First-principles data

According to MACE-MPA-0 (machine-learned potential), IrTl2SbO8 (Cmmm) has a B_0 of 113 GPa.
According to SevenNet-0 (machine-learned potential), SmMn2Sn2 (I4/mmm) (remark: not the ground state) has a B_0 of 61 GPa.
At the r²SCAN level, Cu4FeV (Cmmm) (remark: doubtful) shows a B_0 of 145 GPa.
At the SevenNet-0 (machine-learned potential) level, Co7Cu (Fm-3m) shows a B_0 of 150 GPa.
At the PET-OMat-S (machine-learned potential) level, Pd3InSn2 (P-6m2) shows a B_0 of 98 GPa.
According to MACE-MPA-0 (machine-learned potential), BeN2Pb (I-42d) (at the lattice parameters of BeGeN2) has a B_0 of 353 GPa.
At the PET-MAD-S 1.6 (machine-learned potential) level, Be2Ge2P3Sb (C2) (at the lattice parameters of Be2Ge2P3As) shows a B_0 of 96 GPa.
According to GGA-PBEsol, SbGaF6 (R-3) has a B_0 of 16 GPa.
According to HSE, Ge2Nb2TaV (Immm) has a B_0 of 196 GPa.
According to r²SCAN, GeHfNi4Zn2 (P4/mmm) has a B_0 of 169 GPa.
According to PET-OMat-S (machine-learned potential), CuGe2YZn (I4mm) has a B_0 of 81 GPa.
According to PET-OMat-S (machine-learned potential), AsSSc (P4/nmm) has a B_0 of 89 GPa.
According to PET-MAD-S 1.6 (machine-learned potential), Ti3NbAl2N2 (P3m1) has a B_0 of 148 GPa.
At the PET-OMat-S (machine-learned potential) level, Cd2PtSr (Cmcm) shows a B_0 of 48 GPa.
At the MACE-MPA-0 (machine-learned potential) level, Al3GaN3Sb (Cm) (remark: doubtful: it relaxed to a cell whose proportions differ from the given one's by over 8%) shows a B_0 of 44 GPa.
Measurements on HfO2 (PbCl2 type, Pnma) find a bulk modulus of 340 GPa. According to GGA-PBEsol, fluorite HfO2 has a B_0 of 272 GPa.
According to MACE-MPA-0 (machine-learned potential), Al3Co (Immm) has a B_0 of 110 GPa.
According to SevenNet-l3i5 (machine-learned potential), AsBi2Cd2Ge2P (P1) (P1-type order, 50% pairs of dissimilar atoms) has a B_0 of 37 GPa.
According to PET-MAD-S 1.6 (machine-learned potential), CaF6In (Fm-3m) has a B_0 of 56 GPa.
According to r²SCAN, La4Li4SiGe3 (C2) (on the lattice of La4Zn4SiGe3) has a B_0 of 59 GPa.
At the GGA-PBEsol level, CdMg2Ti (P4/mmm) shows a B_0 of 67 GPa.
According to r²SCAN, Ge2LaPtSi (I4mm) has a B_0 of 111 GPa.
At the GGA-PBEsol level, PtRu3 (Imm2) (at the lattice parameters of Ru3Ni) shows a B_0 of 480 GPa.
At the GGA-PBEsol level, GePbPd5 (P4/mmm) shows a B_0 of 163 GPa.
At the r²SCAN level, AlCu4In (C2/m) shows a B_0 of 130 GPa.
At the MACE-MPA-0+D3(BJ) (machine-learned potential) level, Cu2InTe4Y (P2/m) shows a B_0 of 43 GPa.
At the r²SCAN level, Pt3Ni3Mg2 (Pmmm) shows a B_0 of 173 GPa.
According to MACE-MPA-0 (machine-learned potential), Mo5Sb4 (I4/m) has a B_0 of 112 GPa.
According to GGA-PBEsol, B2Os3Y (P6/mmm) has a B_0 of 276 GPa.
According to r2SCAN+rVV10, MnGeBr4 (C2/m) has a B_0 of 21 GPa.
According to PET-OMat-S (machine-learned potential), CNTi4Zr4 (C2/m) has a B_0 of 112 GPa.
According to vdW-DF-C09, AlCuRu2 (P4/mmm) has a B_0 of 234 GPa.